First-principles data

crystal  symmetry  theory  principal component of the electric field gradient at the chlorine nucleus [10²¹ V/m²]  Cl quadrupolar asymmetry parameter ηQ  ³⁵Cl nuclear quadrupole resonance frequency [MHz]  ³⁵Cl nuclear quadrupole coupling constant [MHz]
GaTeCl  Pnnm  r²SCAN  17.25  0.01  17.04  34.08
CeCl2F6  I-42m  r2SCAN+rVV10  77.03  0.04  76.10  152.17
NO3Cl  P21  r²SCAN  60.59  0.07  59.89  119.69
TeCl2F2  P-3  r2SCAN+D4  27.78  0.05  27.45  54.88
VClOF6  Pm  r2SCAN+D4  -75.52  0.17  74.93  149.18
AuICl2  C2/m  r²SCAN  29.50  0.15  29.26  58.29
HgPdCl6 (mercury palladium chloride)  P-31c  r2SCAN+rVV10  27.45  0.48  28.13  54.23
GaSeBr4Cl3  R3m  r2SCAN+D4  35.80  0.00  35.36  70.72
chlorocyanogen  Pmmn  r2SCAN+D4  40.79  0.01  40.29  80.59
TeCl3F3  R3  r2SCAN+D4  33.28  0.02  32.88  65.75
IBrCl  P21/c  r²SCAN  -22.30  0.66  23.57  44.05